{"formula": "Al(acac)(CH3) adsorbed on Al/Ir-terminated IrAl(110)", "case": "acac: acetylacetonate", "xc": "rev-vdW-DF2", "shortest adsorbate-to-substrate Al–Ir bond distance [Å]": 2.52, "shortest Al-Al bond length at the adsorbate/surface interface [Å]": 2.76, "shortest adsorbate-to-substrate C–Ir bond distance [Å]": 2.21, "shortest adsorbate-to-substrate O–Al bond distance [Å]": 1.86, "Al–C bond length in the adsorbate [Å]": 1.95, "longest C-C bond length in the adsorbate [Å]": 1.52}
{"formula": "Al(N(CH3)3) adsorbed on Ir(111)", "xc": "rev-vdW-DF2", "shortest adsorbate-to-substrate Al–Ir bond distance [Å]": 2.41, "Al–N bond length in the adsorbate [Å]": 1.99, "C–N bond length in the adsorbate [Å]": 1.49}